[GGA-PBEsol] Ge2O7Sr3 in I4/mmm, -3% uniaxial strain along [110]: cell volume per atom = 11.9 A^3/atom
[r²SCAN] Bi2MnO6 in P-31m: ρ = 8.376 g/cm^3, lattice parameter a = 5.477 Å, unit cell dimension c = 4.342 Å
[HSE] AlC2Hf7N2 in Pmm2, +3% biaxial strain in the (001) plane: calculated E_gap = 0.00 eV
[r²SCAN] CoNiZnZr in F222, -3% biaxial strain in the (110) plane: lattice parameter a = 5.589 Å, lattice constant b = 6.030 Å, unit cell dimension c = 6.365 Å, ρ = 8.492 g/cm^3, ⟨dNN⟩ = 2.599 Å, min. Co–1NN distance = 2.599 Å
[PBEsol+D3(BJ)] AgO5Se2 in C2/c, -4.5% biaxial strain in the (001) plane: calculated E_gap = 0.00 eV
[LAK] K5HCl4 in R-3m (remark: doubtful: it includes the strain energy of another functional's geometry): E_form = -1.90 eV per atom
[MGGAC] EuI2 in Pnma: calculated E_gap = 1.13 eV
[PET-OMat-S (machine-learned potential)] CoCu2GaSc4 in R-3m, +1.2% biaxial strain in the (10-10) plane: total energy per atom referenced to zero strain = 2.227 meV per atom, mean in-plane stress σ∥ (positive = tensile) = 1.724 GPa
[GGA-PBEsol] cubic perovskite potassium niobate, +2% uniaxial strain along [001]: strong optical absorption onset E_onset at 10 μm⁻¹ = 2.357 eV, reflectance at 589 nm = 25.07 %, index of refraction n for 589 nm light = 3.005, absorption index k at 589 nm = 0.049, index of refraction n for 193 nm light = 1.704, absorption index k at 193 nm = 0.529; vs lab value: unstrained KNbO3 (Amm2): refractive index = 2.33 (at 633 nm)
[vdW-DF-C09] Mg2Pb3SSe4 in R3m: reciprocal of the direction-averaged inverse hole effective mass = 1.240 m_0
[r²SCAN] AlW8 in Immm: cell volume per atom = 15.8 A^3/atom
[DD-r2SCANH] NbF5 (niobium pentafluoride) in P4/n, at 4.5 GPa: calculated E_gap = 9.53 eV
[r2SCAN+D3(BJ)] ordered GaSe0.625S0.375 in P3m1: calculated minimum direct band gap = 1.541 eV
[GGA-PBEsol] Co2CuPt2 in Imm2: net magnetization = 0.80 μB per atom
[GGA-PBEsol] Se5Sn3TeZn3 in P3m1: cell volume per atom = 22.8 A^3/atom
[HSE] C4HfSi3 in P-43m, Imm2 order with 50% unlike pairs: cell volume per atom = 11.6 A^3/atom